Task: estimate the HISS result for CaRh3Ge2 [P6/mmm] (-3% uniaxial strain along [0001]).
Answer: volume 17 Å³ per atom

Q: What does r²SCANh give for In₇Te₁₀ [R32] (-0.75% biaxial strain in the (0001) plane)?
A: The theoretical VBM–CBM gap is 1.9 eV.

Q: What does TM give for Pd₃Cr [I4/mmm] (at 7.5 GPa)?
A: The volume is 14 Å³ per atom.

Task: estimate the rev-vdW-DF2 result for TaHf₂S₂Se₄ [P3m1] (-1.6% uniaxial strain along [0001]).
Answer: electronic density of states near the Fermi level (within about 0.2 eV) 0.324 states/eV per atom, energy difference ΔE with respect to the unstrained lattice 0.940 meV per atom and longitudinal stress in uniaxial tension (+) or compression (−) -0.761 GPa